formula & method & remark & result \\
\hline
Ge7Si12As18S63 glass (at.%) & r2SCAN+D3 & a learned potential made the glass & calculated gap without tail states 2.42 eV \\
SiO2–Al2O3–GeO2 glass (75.1 mol% SiO2, 10.5 mol% Al2O3, 14.4 mol% GeO2) & r2SCAN with HSE06's shift & a learned potential made the glass & calculated Tauc gap 6.32 eV; refractive index at 633 nm 1.499 \\